Computed values

With r2SCAN+SOC, we obtain for B2 ScAg (Pm-3m) a density of states within about 0.2 eV of the Fermi level of 0.708 states/eV per atom and a mean Fermi velocity of 5.176 10⁵ m/s.

With MACE-MPA-0 (machine-learned potential), we obtain for Ge2HfSiO6 (P4/mmm) an energy of formation of -2.02 eV per atom.

Calculations on Ga3SbN4 (Cm) with PBEsol yield a theoretical smallest direct gap of 1.201 eV.

Calculations on Zr3N2O3 (Cmc21) (-0.75% biaxial strain in the (001) plane) with AM05 yield a mean electron mass of 1.11 electron masses.